Compound & Symmetry & System & Functional & Remark & Result & expt. \\
\hline
ZnEt2 adsorbed on fluorinated rutile TiO2(110), with 5.2 terminal F and 5.2 bridging F per nm² & - & molecularly adsorbed at 0.87 per nm² & r2SCAN+rVV10 & not checked against measurements; the program warned about an electronic state; the gap nearly closes, so it's sensitive to the cell and method; depends on the slab's thickness; the surface is metastable, as it has a lower form; at best metastable, as a reacted form is lower in r2SCAN+rVV10 & adsorption energy (negative if bound) -1.39 eV & - \\
SiClI3/CoSi2(111) (Si-terminated) & - & - & r2SCAN+rVV10//rev-vdW-DF2 & the same calculation in rev-vdW-DF2 missed its lab check on binding energies & harmonic free energy of adsorption at 10 Pa (200 °C) 0.67 eV; harmonic free energy of adsorption at 10 Pa (300 °C) 0.94 eV; harmonic free energy of adsorption at 10 Pa (400 °C) 1.21 eV & - \\
β-Si3N4(0001) surface terminated with 6.0 NH2 and 6.0 NH per nm² & - & band of the Si-N stretch of NH2 bonded to Si (mixed with the motion of the slab's own bonds; one mode per cell) at the reacting site before the step N-H* + SiMe3Cl → N-SiMe2Cl* + CH4, 1.5 nm² per periodic cell & DFT (PBEsol) & not checked against measurements; rough, from few k-points & infrared intensity (per cell, summed over both in-plane directions) 110 km/mol & - \\
the aqueous half-reaction [Mn(HO2)2(H2O)4]⁺ + e⁻ ⇌ [Mn(HO2)2(H2O)4] & - & ligand, in any protonation state: peroxide & r2SCAN-D4/SMD//B3LYP-D4 with 12 explicit outer waters & the method's mean absolute error on like measurements is 0.30 V & standard reduction potential vs SHE -0.15 V & - \\
Ruddlesden-Popper-type Sr2HfO4 & - & (001) film biaxially strained by 0%, P42/ncm structure, indexed on the parent RP cell with a ≤ b, single domain, clamped at constant strain, 0 K & r2SCAN+rVV10 with PBEsol's Born charges and ε∞ & not checked against measurements & permittivity between fields of ±1 MV/cm (normal to the film) 14.2; polarization induced by 1 MV/cm (normal to the film) 1.17 μC/cm²; energy density stored at 1 MV/cm (normal to the film) 0.59 J/cm³ & - \\
amorphous In-Ga-Zn oxide (In:Ga:Zn = 2:1:1) & - & In atom (with a share of the trapped electrons; neighbours O at 2.14, 2.20, 2.26, 2.26 and 2.40 Å; nearest metal Zn at 2.85 Å; 2.25 Å from the defect) at an O vacancy (charge 0; the missing O was bonded to 2 In, 1 Ga and 1 Zn; nearest metals Zn at 1.4 Å, In at 2.3 Å, In at 2.4 Å, Ga at 2.4 Å and Zn at 3.5 Å) & DFT (r2SCAN) & a learned potential made the glass; it may ionize in a larger cell & gain of s electrons in the atom's sphere (relative to the same atom without the defect) 0.11 & - \\
hexagonal NiMg2 & P6222 & - & DFT (r2SCAN) & - & lattice constant a 5.150 Å; lattice constant c 13.105 Å & a = 5.205, c = 13.236 Å \\
wurtzite GaN & - & Ni at the Ga position (Ni_Ga), charge 0, spin 3/2, about C3v symmetry, nucleus: Ga with 4 N at 1.94 to 1.95 Å, 3.18 Å from the atom with the most spin, mean of 6 alike & hybrid DFT (HSE06) & - & quadrupole coupling eQVzz/h of ⁶⁹Ga -1.69 MHz; field-gradient asymmetry η 0.59; net spin on the atom (in its Voronoi cell) 0.004 electrons; net p spin on the atom (in its PAW sphere) 0.001 electrons; net d spin on the atom (in its PAW sphere) 0.004 electrons & - \\